Simulation summary

* amorphous InGaZnO$_{4}$ quenched at 3 K/ps, nearest metal to an H on metal at an O vacancy holding one H (charge -1; with two electrons trapped on metals): LAK on r2SCAN geometries (remark: such values missed their lab check; a learned potential made the glass; most sites may ionize in a larger cell; some sites include a lasting rearrangement of the glass; most sites are probably less stable than at charge +1) ⁷¹Ga QCC magnitude (C_Q), avg. of 6 sites where the metal is Ga 22.1 MHz, ⁷¹Ga nuclear quadrupole coupling constant C_Q (smallest absolute value, 6 sites with Ga in that position) 12.2 MHz, maximum absolute ⁷¹Ga quadrupolar coupling constant C_Q among 6 sites where that atom is Ga 31.1 MHz, 1σ dispersion of the absolute quadrupole coupling constant C_Q of gallium-71 over 6 sites occupied by gallium 6.8 MHz
* amorphous In-Ga-Zn oxide (In:Ga:Zn = 1:3:2), O atom (bonded to 1 In and 2 Ga; 3.39 Å from the defect) at an O vacancy (charge 0; the missing O was bonded to 3 Ga; nearest metals Ga at 1.4 Å, Ga at 1.7 Å, Ga at 1.9 Å, Zn at 3.5 Å and Zn at 3.5 Å): DFT-r2SCAN (remark: such values missed their lab check; a learned potential made the glass; the sign means little, as η is near 1) nuclear quadrupole coupling constant C_Q of ¹⁷O -3.54 MHz, asymmetry η$_{Q}$ of the quadrupole coupling tensor 0.98
* gas-phase dissociative electron attachment e⁻ + GaMe2(NH2) → GaMe2⁻ + NH2: r2SCAN-D4//ωB97X-D3(BJ) (remark: not checked against measurements) minimum energy thermochemically required for the reaction at 0 K 2.89 eV
* surface reaction Ta(CH$_{3}$)$_{2}$* → Ta(CH$_{3}$)* + CH$_{3}$* on the N termination of ε-phase TaN(10$\bar{1}$1): rev-vdW-DF2 (remark: this method puts whole depositions too far uphill) ΔE$_{rxn}$ (species adsorbed separately) 0.16 eV